Calculated properties

| Compound | Theory | Remark | Enthalpic barrier at 298 K from infinitely separated reactants along the singlet reaction path [kJ/mol] |
|---|---|---|---|
| reaction of Ta(CH3)3ClF with HF to form Ta(CH3)3F2 and HCl in the gas phase | ωB97M-V//ωB97X-D3(BJ) | this method missed its lab check on activation energies | 16.0 |